trigonal CoTaTe2 in P3m1 by r2SCAN+rVV10 -> phonon free energy at 50 K 29 meV atom⁻¹, phonon free energy at 100 K 25 meV atom⁻¹, phonon free energy at 200 K 4 meV atom⁻¹, phonon free energy at 298 K -27 meV atom⁻¹, phonon free energy at 600 K -166 meV atom⁻¹, phonon free energy at 1000 K -410 meV atom⁻¹
SnGeOF2 in C2/m by r2SCAN+rVV10 -> phonon free energy at 50 K 43 meV atom⁻¹, phonon free energy at 100 K 39 meV atom⁻¹, phonon free energy at 200 K 22 meV atom⁻¹, phonon free energy at 298 K -5 meV atom⁻¹, phonon free energy at 600 K -127 meV atom⁻¹, phonon free energy at 1000 K -347 meV atom⁻¹
trigonal AlGeP in P3m1 by DFT (r2SCAN) -> phonon free energy at 50 K 49 meV atom⁻¹, phonon free energy at 100 K 47 meV atom⁻¹, phonon free energy at 200 K 36 meV atom⁻¹, phonon free energy at 298 K 15 meV atom⁻¹, phonon free energy at 600 K -88 meV atom⁻¹, phonon free energy at 1000 K -281 meV atom⁻¹
Ba3Nb2O7 in I4/mmm by DFT (r2SCAN) -> phonon free energy at 50 K 53 meV atom⁻¹, phonon free energy at 100 K 51 meV atom⁻¹, phonon free energy at 200 K 38 meV atom⁻¹, phonon free energy at 298 K 18 meV atom⁻¹, phonon free energy at 600 K -84 meV atom⁻¹, phonon free energy at 1000 K -277 meV atom⁻¹
orthorhombic CsPO2F2 in Pnma by DFT (r2SCAN) -> phonon free energy at 50 K 69 meV atom⁻¹, phonon free energy at 100 K 64 meV atom⁻¹, phonon free energy at 200 K 43 meV atom⁻¹, phonon free energy at 298 K 15 meV atom⁻¹, phonon free energy at 600 K -106 meV atom⁻¹, phonon free energy at 1000 K -320 meV atom⁻¹
monoclinic YAlSe3 in Pm by r2SCAN+rVV10 -> phonon free energy at 50 K 32 meV atom⁻¹, phonon free energy at 100 K 27 meV atom⁻¹, phonon free energy at 200 K 7 meV atom⁻¹, phonon free energy at 298 K -24 meV atom⁻¹, phonon free energy at 600 K -162 meV atom⁻¹, phonon free energy at 1000 K -404 meV atom⁻¹
monoclinic Co2Si(P2O7)2 in C2/c by r2SCAN+U -> phonon free energy at 50 K 98 meV atom⁻¹, phonon free energy at 100 K 97 meV atom⁻¹, phonon free energy at 200 K 90 meV atom⁻¹, phonon free energy at 298 K 77 meV atom⁻¹, phonon free energy at 600 K 7 meV atom⁻¹, phonon free energy at 1000 K -136 meV atom⁻¹
orthorhombic ZnInCrS4 in Imma by DFT (r2SCAN) -> phonon free energy at 50 K 41 meV atom⁻¹, phonon free energy at 100 K 38 meV atom⁻¹, phonon free energy at 200 K 24 meV atom⁻¹, phonon free energy at 298 K 0.0 meV atom⁻¹, phonon free energy at 600 K -115 meV atom⁻¹, phonon free energy at 1000 K -327 meV atom⁻¹
triclinic MgMnF5 in P-1 by r2SCAN+U -> phonon free energy at 50 K 56 meV atom⁻¹, phonon free energy at 100 K 54 meV atom⁻¹, phonon free energy at 200 K 44 meV atom⁻¹, phonon free energy at 298 K 24 meV atom⁻¹, phonon free energy at 600 K -72 meV atom⁻¹, phonon free energy at 1000 K -257 meV atom⁻¹
RbGd2CuSe4 in Cmcm by r2SCAN+rVV10 -> phonon free energy at 50 K 22 meV atom⁻¹, phonon free energy at 100 K 16 meV atom⁻¹, phonon free energy at 200 K -10 meV atom⁻¹, phonon free energy at 298 K -47 meV atom⁻¹, phonon free energy at 600 K -206 meV atom⁻¹, phonon free energy at 1000 K -475 meV atom⁻¹
orthorhombic Ca2PN3 in Cmce by DFT (r2SCAN) -> phonon free energy at 50 K 82 meV atom⁻¹, phonon free energy at 100 K 81 meV atom⁻¹, phonon free energy at 200 K 74 meV atom⁻¹, phonon free energy at 298 K 61 meV atom⁻¹, phonon free energy at 600 K -13 meV atom⁻¹, phonon free energy at 1000 K -164 meV atom⁻¹
orthorhombic CaCd2 in Imma by DFT (r2SCAN) -> phonon free energy at 50 K 18 meV atom⁻¹, phonon free energy at 100 K 10 meV atom⁻¹, phonon free energy at 200 K -19 meV atom⁻¹, phonon free energy at 298 K -61 meV atom⁻¹, phonon free energy at 600 K -232 meV atom⁻¹, phonon free energy at 1000 K -520 meV atom⁻¹